DFT results

## an isolated pair of neutral O and Ba atoms, lowest electronic state found, relative to the separate atoms
scalar-relativistic r²SCAN results
remark: not checked against measurements
interaction energy (0.5 Å apart): 867.9 eV
interaction energy (0.6 Å apart): 496.1 eV
interaction energy (0.7 Å apart): 302.8 eV
interaction energy (0.8 Å apart): 188.0 eV
interaction energy (0.9 Å apart): 112.9 eV
interaction energy (1 Å apart): 65.22 eV

## isolated neutral Mg–Mg diatomic system, lowest-energy electronic solution found, vs. two non-interacting atoms
scalar-relativistic CCSD(T) results
remark: not checked against measurements
interaction energy (0.35 Å apart): 972.6 eV
interaction energy (0.4 Å apart): 698.1 eV
interaction energy (0.45 Å apart): 521.1 eV
interaction energy (0.5 Å apart): 404.5 eV
interaction energy (0.6 Å apart): 268.0 eV
interaction energy (0.7 Å apart): 163.0 eV

## an isolated pair of neutral Zn and As atoms, lowest electronic state found, relative to the separate atoms
scalar-relativistic LDA results
remark: not checked against measurements
interaction energy (0.6 Å apart): 861.5 eV
interaction energy (0.7 Å apart): 502.9 eV
interaction energy (0.8 Å apart): 292.6 eV
interaction energy (0.9 Å apart): 168.7 eV
interaction energy (1 Å apart): 100.5 eV
interaction energy (1.1 Å apart): 61.75 eV

## isolated neutral K–Se atom pair, lowest-energy electronic solution found, vs. two non-interacting atoms
scalar-relativistic r²SCAN results
remark: not checked against measurements
interaction energy (0.5 Å apart): 1215.9 eV
interaction energy (0.6 Å apart): 676.6 eV
interaction energy (0.7 Å apart): 413.6 eV
interaction energy (0.8 Å apart): 269.1 eV
interaction energy (0.9 Å apart): 179.0 eV
interaction energy (1 Å apart): 119.1 eV

## isolated neutral Zn–Zr atom pair, lowest-energy electronic solution found, vs. two non-interacting atoms
scalar-relativistic CCSD(T) results
remark: not checked against measurements
interaction energy (0.4 Å apart): 3627.8 eV
interaction energy (0.45 Å apart): 2581.2 eV
interaction energy (0.5 Å apart): 1892.6 eV
interaction energy (0.6 Å apart): 1047.4 eV
interaction energy (0.7 Å apart): 571.2 eV
interaction energy (0.8 Å apart): 330.9 eV

## isolated neutral Li–Ge atom pair, lowest-energy electronic solution found, vs. two non-interacting atoms
scalar-relativistic LDA results
remark: not checked against measurements
interaction energy (0.3 Å apart): 792.8 eV
interaction energy (0.35 Å apart): 550.2 eV
interaction energy (0.4 Å apart): 398.9 eV
interaction energy (0.45 Å apart): 297.5 eV
interaction energy (0.5 Å apart): 224.9 eV
interaction energy (0.6 Å apart): 130.5 eV

## isolated neutral Li–Sc atom pair, lowest-energy electronic solution found, vs. two non-interacting atoms
scalar-relativistic r²SCAN results
remark: not checked against measurements
interaction energy (0.07 Å apart): 8111.1 eV
interaction energy (0.1 Å apart): 4818.3 eV
interaction energy (0.125 Å apart): 3404.1 eV
interaction energy (0.15 Å apart): 2534.2 eV
interaction energy (0.2 Å apart): 1547.2 eV
interaction energy (0.25 Å apart): 1009.6 eV

## isolated neutral As–Sn atom pair, lowest-energy electronic solution found, vs. two non-interacting atoms
scalar-relativistic LDA results
remark: not checked against measurements
interaction energy (1.3 Å apart): 44.87 eV
interaction energy (1.4 Å apart): 28.11 eV
interaction energy (1.5 Å apart): 16.99 eV
interaction energy (1.6 Å apart): 9.522 eV
interaction energy (1.8 Å apart): 1.170 eV
interaction energy (2 Å apart): -2.329 eV